Simulation summary

According to DSH, CaIn2O4 in I4/mmm has a calculated lowest direct band-gap energy E_dir of 3.025 eV. Experiment gives CaIn2O4 (Pnma) a band gap of 3.2 eV (powder, approximate, RuO2-loaded photocatalyst).
At the r²SCAN level, CoAu3Sn4 in P-3m1, No. 164 shows a cell volume per atom of 21.0 Å³/atom.